First-principles data

Formula; Case; Theory; Remark; Configuration-coordinate difference ΔQ between the q = +4 and q = +3 equilibrium geometries [amu^½ Å]; Largest single-atom relaxation between charge states +4 and +3 [angstrom]
baddeleyite-type HfO₂; P_O defect, O site surrounded by 4 Hf atoms averaging 2.20 Å away, m_tot(q = +4) = 1 μB, m_tot(q = +3) = 0 μB; DD-r2SCAN; "it has rearranged away from the named sites; one charge is never the lowest (negative U)"; 2.54; 0.12